First-principles data

Au4InGa2(10-11) surface (R-3m, No. 166), 3.6 Å thick | HISS (remark: doubtful: it includes the strain energy of another functional's geometry) | E_surf: 0.53 J/m²
Ta2W(001) surface (I4/mmm, No. 139), 4.9 Å thick | mBEEF (remark: doubtful: it includes the strain energy of another functional's geometry) | E_surf: 2.73 J/m²